Compound, System, Theory, Shortest adsorbate–surface B–Co distance [Å], Shortest adsorbate–surface C–Co distance [Å], Largest Δd(B-C) on adsorption [Å], Largest Δd(C-H) on adsorption [Å]
BMe3 adsorbed on bare Co(0001), molecularly adsorbed at 1.19 per nm², r2SCAN+rVV10, 2.38, 2.32, 0.052, 0.045